Calculated properties

Calculations on orthorhombic GeZr2TiO8 (Cmm2, no. 35) with MACE-MPA-0 (machine-learned potential) yield a formation energy of -2.93 eV per atom.
Calculations on Ca3ZnAg2 (P4/mmm) with hybrid DFT (HSE06) yield a density of states within about 0.2 eV of the Fermi level of 0.603 states/eV per atom.